Computed values

La2I3Cl3 [P-6] (start: HSE06) was studied in G0W0@HSE06 (with r2SCAN's spin-orbit coupling added), where its least direct gap by G0W0 from HSE06 with spin-orbit coupling equals 4.67 eV and its excess of the least direct gap over the band gap by G0W0 from HSE06 with spin-orbit coupling equals 0.00 eV.

Within G0W0@HSE06 (with r2SCAN's spin-orbit coupling added), ZrPbO4 [I4_1/a] (start: HSE06) is found to have a least direct gap by G0W0 from HSE06 with spin-orbit coupling of 3.49 eV and an excess of the least direct gap over the band gap by G0W0 from HSE06 with spin-orbit coupling of 0.00 eV.

Within G0W0@HSE06 (with r2SCAN's spin-orbit coupling added), Bi2Ge2S5 [P-3m1] (start: HSE06) is found to have a least direct gap by G0W0 from HSE06 with spin-orbit coupling of 0.90 eV and an excess of the least direct gap over the band gap by G0W0 from HSE06 with spin-orbit coupling of 0.08 eV.

Within G0W0@HSE06 (with r2SCAN's spin-orbit coupling added), La4Se7S [P1] (start: HSE06) is found to have a least direct gap by G0W0 from HSE06 with spin-orbit coupling of 1.69 eV and an excess of the least direct gap over the band gap by G0W0 from HSE06 with spin-orbit coupling of 0.76 eV.

Within G0W0@HSE06 (with r2SCAN's spin-orbit coupling added), In3LiAs2S2 [P-4m2] (start: HSE06) is found to have a least direct gap by G0W0 from HSE06 with spin-orbit coupling of 1.43 eV and an excess of the least direct gap over the band gap by G0W0 from HSE06 with spin-orbit coupling of 0.00 eV.